When a surface Al atom (bonded to 3 O, and to S of the adsorbate; level with the adsorbate-free surface's top heavy atom) beside reacted H2S (split into SH (on Al) and H (on O)) on bare non-crystalline Al<sub>2</sub>O<sub>3</sub> (areal coverage of 0.90 per square nanometer) is calculated with HSE06 ΔSCF on r²SCAN+rVV10 geometries (remark: its lab check passed, but had no case like this; one small patch, and a learned potential made the glass; its calibration, in a metal, may not carry over; other products may be lower), the Al 2p3/2 BE (vs. E<sub>vac</sub> of the adsorbate-free surface, one-point calibration to experiment) is 79.54 eV.
We ran RPBE on r²SCAN geometries on Al_W in a-WN (site average) (remark: not checked against measurements; a learned potential made the glass; only 1 site gave a value; sites were chosen for an easy hop of the host's atom) and found that its binding energy to a neighboring W vacancy (positive = attractive) is -0.59 eV and its vacancy-hop activation energy relative to W self-diffusion (migration barrier difference minus binding energy) is -0.98 eV.
We ran PBE0-D3(BJ)//ωB97X-D3(BJ) on the gas-phase ion-pair formation e⁻ + MgCl(OiPr) → Mg(OiPr)⁺ (rearranged) + Cl⁻ + e⁻ (remark: not checked against measurements) and found that its 0 K thermochemical limit for the reaction is 8.30 eV.
When gaseous RhH2Cl (name: chlorodihydridorhodium) is calculated with binary-encounter-Bethe (BEB) theory on Hartree-Fock orbitals with an ωB97M-V threshold (remark: not checked against measurements; Hartree-Fock's electronic state may differ from DFT's; a species has a lower, rearranged form), the σ<sub>ion</sub> (total, electron impact, 70 eV) is 9.73 Å², the σ<sub>ion</sub> (total, electron impact, 100 eV) is 9.48 Å², the σ<sub>ion</sub> (total, electron impact, 200 eV) is 7.61 Å², the σ<sub>ion</sub> (total, electron impact, 500 eV) is 4.53 Å² and the σ<sub>ion</sub> (total, electron impact, 1000 eV) is 2.76 Å².
When an O vacancy near the interface of amorphous SiO<sub>2</sub> on single-layer MoS<sub>2</sub> (layer: amorphous SiO<sub>2</sub>, distance from interface 1: 2.7 Å, bonded atoms: 2 Si) is calculated with HSE06+D3(BJ) (remark: one site in one model; shallow levels aren't counted), the stable defect charge at E<sub>F</sub> = E<sub>V</sub> of 1L-MoS<sub>2</sub> is 2 e and the equilibrium charge state (E<sub>F</sub> at the 1L-MoS<sub>2</sub> CBM) is 0.00 e.
We ran PBEsol at r²SCAN's lattice on the complex formed by an Al atom occupying a Zn lattice site and an O interstitial in monoclinic Ga1 In1 O4 Zn1 (space group P2/m, #10) (row-type Ga/Zn arrangement, net charge: -1, defect symmetry: C1) (remark: further local modes may be missing) and found that its mean Al–O distance over 2 neighbors of the defect Al atom in a 84-site cell with one k-point is 1.777 Å.
When a slab of Pca2_1 ZrO<sub>2</sub>(111) in contact on both sides with the Si face of short-circuited CoSi<sub>2</sub>(111) electrodes (idealized single-domain stack with sharp interfaces, film of 6 cation planes, its in-plane lattice imposed on CoSi<sub>2</sub> (CaF2 prototype), polarization taken as the change from cubic fluorite) is calculated with RPBE on r²SCAN+rVV10 geometries (remark: the same calculation in r2SCAN+rVV10 missed its lab check; includes any change in the interface's bonding), the n-type SBH difference between polarization states (away from minus toward the electrode) is -0.09 eV.
When InGaZnO<sub>4</sub>:Ti (R3m, 11.1% substitution on the Ga site, [Ti] = 1.4×10²¹ cm⁻³) (Ga and Zn ordered into separate layers, periodic impurities in the neutral charge state, lattice vectors from r2SCAN before doping, SOC off) is calculated with TASK on r²SCAN geometries (remark: the same calculation in HSE06 missed its lab check; dopant states pin the Fermi level, so the carrier count is an estimate), the electron optical mass parallel to c for the rigid-band host at equal carrier concentration is 0.467 m_0 and the in-plane (⊥ c) electron optical mass for the rigid-band host at equal carrier concentration is 0.424 m_0.
We ran ωB97M-V/C-PCM//B3LYP-D4 on the aqueous cleavage of the Si-N bond of Si(NH2)3-NHBH2 (a cluster model of SiBN) by H3PO4 (3 further explicit waters, etchant at 1 mol/L, associative path) (remark: this method missed its lab check; probably overstates the barrier, as another protonated group would leave first; ωB97M-V's Si-N barriers are far below those from measured etch rates) and found that its Δ‡G at 25 °C (greatest increase from the reactants or any preceding local minimum) is 113.1 kJ/mol and its per-bond log10 TST rate (rate in s⁻¹) for 1 M etchant at T = 25 °C is -7.0.
When cubic B1 Sc3 Tl1 (space group Pm-3m, #221) (r2SCAN lattice parameters and atomic positions) is calculated with PBEsol + Boltzmann transport with a constant mean free path (remark: not checked against measurements), the [ρ(B) − ρ(0)]/ρ(0) (orbital, B ⊥ J, mean of three axes, Bλ = 100 T nm) is 0.61 %, the [ρ(B) − ρ(0)]/ρ(0) (orbital, B ⊥ J, mean of three axes, Bλ = 1000 T nm) is 19 %, the orbital LMR at B × MFP = 100 T nm (mean of three axes) is 0.18 % and the orbital LMR at B × MFP = 1000 T nm (mean of three axes) is 5.1 %.
We ran DFT-r2SCAN on a Zn atom (bonded to 4 O; to 5 O without the defect; 3.38 Å from the defect) at interstitial H (charge -1; as H on metal; nearest metals Zn at 1.7 Å, In at 1.9 Å, Ga at 2.9 Å, Zn at 3.4 Å and Zn at 3.5 Å) in amorphous indium gallium zinc oxide with an atomic ratio of In:Ga:Zn = 1:1:2 (remark: not checked against measurements; a learned potential made the glass; usually not the lowest form at this charge; without the cell's charged background, about 0.2 eV higher per unit of positive charge; with the core hole its sign may differ) and found that its initial-state chemical shift of the Zn 1s binding energy from its mean in the defect-free film is 0.18 eV and its initial-state contribution to the Zn 1s binding energy shift, referenced to the same atom with no defect present is -0.03 eV.
We ran r²SCAN+rVV10 on EtCOOH adsorbed on bare C54-TiSi2(001) (molecularly adsorbed at 0.64 per nm²) (remark: the thin slab distorts; the surface is metastable, as it has a lower form; a bond of the surface opens) and found that its minimum O-Ti distance between adsorbate O and surface Ti is 2.14 Å, its minimum C-Si distance between adsorbate C and surface Si is 1.99 Å, its minimum O-Si distance between adsorbate O and surface Si is 1.82 Å, its largest adsorption-induced change in C-O bond length is 0.216 Å and its largest change in d(C–C) from the free to the adsorbed molecule is 0.017 Å.
When the gas-phase dissociative electron attachment e⁻ + Ni(OMe) → Ni⁻ + OCH3 is calculated with ωB97M-V//ωB97X-D3(BJ) (remark: not checked against measurements), the 0 K thermochemical limit for the reaction is 1.72 eV.
When the N-P pair (interstitial N and P on Cu's site) in Cu (space group Fm-3m) (108-site supercell, 3.34 Å apart, sharing 3 host neighbours, N beside 6 Cu) is calculated with PBEsol on rescaled r²SCAN geometries (remark: not checked against measurements; may not be converged with the k-mesh), the binding energy of the complex (positive if association is favoured) is -0.052 eV.
We ran PBE0-D3(BJ) on the gas-phase reaction TiCl3(OtBu) → TiCl2(OtBu) + Cl and found that its bond dissociation enthalpy at 298 K is 387.9 kJ/mol and its ΔrS(298 K, 1 bar) is 149 J/(mol K).
When gaseous WSCl2⁻ (doublet, anion of: dichlorosulfidotungsten) is calculated with PBE0-D3(BJ)//ωB97X-D3(BJ) (remark: a ground state's spin is unsure), the ΔE<sub>el</sub>(doublet → quartet) is -0.14 eV.
When an N atom (bonded to 2 H and C, and to Mg of the surface) of intact adsorbed aniline on clean MgO(100) (areal coverage of 0.71 per square nanometer) is calculated with HSE06 ΔSCF on r²SCAN+rVV10 geometries, the N 1s BE (vs. E<sub>vac</sub> of the adsorbate-free surface, one-point calibration to experiment) is 405.12 eV.
We ran rev-vdW-DF2 on r²SCAN+rVV10 geometries on the reaction Si-O + H2O → Si-OH + H-O of one molecule with one Si-O bond in low-density a-SiO<sub>2</sub> (minimum from a search over such bonds) (remark: the same calculation in r2SCAN+rVV10 missed its lab check on reaction energies; the glass is a bond-switching model) and found that its ΔE<sub>rxn</sub> (vs. free molecule + empty glass, negative = favourable) is -0.45 eV.
When the reaction Si-N + H2S → Si-SH + H-N of one molecule with one Si-N bond in glassy Si<sub>3</sub>N<sub>4</sub> (one bond chosen as representative, 1.81 Å long, coordination 4 N at the attacked Si and 3 Si at the leaving N, angles to the bond at that N 114° and 125°) is calculated with r²SCAN+rVV10 (remark: a learned potential made the glass; other bonds change too; the highest of 2 saddles; a higher saddle may lie on the way), the transition-state ΔZPE with respect to the free molecule and the bare glass is 0.19 eV.
We ran r²SCAN with semicore states on an O atom (bonded to 2 In, 1 Ga and 1 Zn at 1.93 to 2.47 Å) in amorphous indium gallium zinc oxide with an atomic ratio of In:Ga:Zn = 3:1:2 (defect-free, melt-quenched sample 4) (remark: such values missed their lab check; a learned potential made the glass) and found that its ¹⁷O quadrupole coupling constant (C_Q) is 1.86 MHz.
When a free-standing (001) slab of antipolar orthorhombic (Pbca) ZrO<sub>2</sub> with 6 cation layers (H<sub>2</sub>O adsorbed on both surfaces at 5 per 53 Å² each, indexed to lattice parameters 10.1, 5.3 and 5.1 Å) is calculated with LDA on r²SCAN+rVV10 geometries (remark: the same calculation in r2SCAN+rVV10 missed its lab check), the specific surface energy (mean of both faces, relative to the crystal and free H2O at 0 K) is -0.88 J m-2 and the integral adsorption energy per H<sub>2</sub>O, starting from the uncovered film (negative for exothermic uptake) is -1.859 eV.
We ran HSE06 on r²SCAN geometries on S_C at a 30° C-core Shockley partial on the (0001) basal plane of hexagonal C1 Si1 (space group P6<sub>3</sub>mc, #186) (4H polytype, Burgers vector 1/3⟨1-100⟩, line along ⟨11-20⟩, glide plane (0001), core structure: glide set, with its core atoms paired along the line, one defect per 12.3 Å of line) (remark: not checked against measurements) and found that its equilibrium charge state q at the dislocation core for E<sub>F</sub> = E<sub>VBM</sub> + E<sub>g</sub>/2 is 0.00 e, its most stable charge state in the bulk with the Fermi level at mid-gap is 2 e, its ε(+2/+1) − E<sub>VBM</sub>,bulk at the core is 0.71 eV, its ε(+1/0) − E<sub>VBM</sub>,bulk at the core is 1.30 eV, its bulk defect level (+2/+1) above E<sub>v</sub> is 2.59 eV and its bulk defect level (+1/0) above E<sub>v</sub> is 2.80 eV.
When the reaction C3H7Cl2Si* + H2O → C3H8Cl2OSi + H* at a full inhibitor layer of trichloro(propyl)silane (bound by Si(nPr)Cl3 + H* → SiC3H7Cl2* + HCl; 2.5 per nm²) on amorphous HfO<sub>2</sub> with 6.7 OH/nm² (at a gas pressure of 10 Pa, in a 1.19 nm² simulation cell) is calculated with transition-state theory on ωB97M-V//r²SCAN+rVV10 (remark: r2SCAN+rVV10 missed its lab check on layers' densities and losses; a higher saddle may lie on the way; a lower path may exist; one patch of a glass that a learned potential made; other bonds change too; with estimated vibrations), the log k (base 10, k in s⁻¹) for the surface reaction from the adsorbed state at 250 °C is -4.1.
When polar orthorhombic (Pca21) ZrO<sub>2</sub> with Si on 6.25% of the cation sites ((111) film, -2% biaxial strain, Zr<sub>30</sub>Si<sub>2</sub>O<sub>64</sub> SQS cell, homogeneous polarization switching via Pbcm with O crossing the cation planes) is calculated with HSE06 on r²SCAN+rVV10 geometries (remark: not checked against measurements; the polar phase is strongly distorted), the polarization reversal barrier is 160.9 meV per formula unit.
When Er-doped rocksalt GaN with 41.7% of the cation sites substituted (stress-free, Ga<sub>28</sub>Er<sub>20</sub>N<sub>48</sub> SQS supercell, one configuration) is calculated with r²SCAN+rVV10 (remark: this method missed its lab check), the total energy relative to the wurtzite structure is 300.7 meV per formula unit.
We ran a collision-limit estimate on r²SCAN-D4//PBE0-D3(BJ) on the gas-phase reaction Nb(NtBu)(OH)3 → Nb(NtBu)(OH)2 + OH (remark: not checked against measurements) and found that its maximum possible log10 k∞ at 200 °C, k∞ in s⁻¹ is -34.7, its maximum possible log10 k∞ at 300 °C, k∞ in s⁻¹ is -25.3 and its maximum possible log10 k∞ at 400 °C, k∞ in s⁻¹ is -18.7.
We ran ωB97X-D3(BJ) on gaseous ZrCl3(NHMe) (name: trichloro(methylamido)zirconium) and found that its charge on the Zr atom from Hirshfeld population analysis (HPA) is 0.65 e, its min. signed Hirshfeld charge on one Cl atom is -0.20 e, its maximum Hirshfeld partial charge among the Cl atoms is -0.19 e and its Hirshfeld charge on the methylamido ligand is -0.06 e.
When a surface W atom (bonded to 10 W, and to Cl of the adsorbate; level with the adsorbate-free surface's top heavy atom; one of 10 alike) beside the adsorbed product of the step MoCl3* → MoCl2* + Cl* (earlier: MoCl5 dissociates at its bond to Cl, then the fragment gives Cl to the face) on adsorbate-free W(110) (areal coverage of 0.88 per square nanometer) is calculated with r²SCAN ΔSCF on r²SCAN+rVV10 geometries (remark: its lab check passed, but had no case like this; one Cl had left the Mo atom beforehand, which the equation doesn't show; the product may have lower forms), the E<sub>B</sub>(W 4f7/2) (E<sub>F</sub> = 0, calibrated to one experimental line) is 31.17 eV, the W 4f7/2 binding energy shift relative to the substrate peak is -0.22 eV, the W 4f7/2 core-level shift excluding final-state screening, relative to the same line of the substrate is -0.03 eV and the final-state relaxation term in BE(W 4f7/2) − BE(substrate W 4f7/2) is -0.19 eV.
When gaseous [Ga(SMe)3]2 is calculated with PBE0-D3(BJ), the dipole moment is 3.02 D, the ε<sub>HOMO</sub> is -6.69 eV, the computed H-L gap is 5.91 eV, the zero point energy is 624.4 kJ/mol, the entropy at 298 K and standard pressure is 718 J/(mol K) and the harmonic wavenumber of the strongest infrared band is 422 cm^-1.
We ran r²SCAN+rVV10 on monoclinic P21/c Hf<sub>0.5</sub>Zr<sub>0.5</sub>O<sub>2</sub> with 6.25% cation-site Er doping and 1.56% of O sites vacant for charge compensation (stress-free, Hf<sub>15</sub>Zr<sub>15</sub>Er<sub>2</sub>O<sub>63</sub> SQS supercell, one configuration) and found that its average dynamical charge of Er, Born (transverse) is 3.87 e, its average dynamical charge of Hf, Born (transverse) is 5.14 e, its average dynamical charge of Zr, Born (transverse) is 5.23 e and its average dynamical charge of O, Born (transverse) is -2.59 e.
We ran ωB97X-D3(BJ) on gaseous VI3 (name: vanadium triiodide) and found that its center-to-ligand V-I separation is 2.492 Å, its narrowest I–V–I angle is 118 deg and its widest angle at vanadium between two V–I bonds is 121 deg.
When Ag on Pd's site beside a vacancy of Se in free-standing monolayer PdSe2 (pentagonal) is calculated with DFT-HSE06 (remark: not checked against measurements), the pairing energy (energy cost of separating the pair) for neutral pair from neutral constituents is 0.67 eV.